Simulation summary

| Compound | Symmetry | Functional | Result |
|---|---|---|---|
| C17H14O4 | P-1, No. 2 | r2SCAN+rVV10 | atomic volume 8.7 Å³ per atom |
| Ba2Ag3ZnGa4 | P-4m2, No. 115 | r2SCAN | real part of the dielectric constant at a wavelength of 633 nm -10; Im(ε) at 633 nm 16 |
| ScZrZn3 | Cmcm, No. 63 | r2SCAN | calculated electronic band gap 0.00 eV |
| CaLaCo4 | R3m, No. 160 | r2SCAN | μ_0M_s 0.58 T; DOS spin polarization at EF -37 % |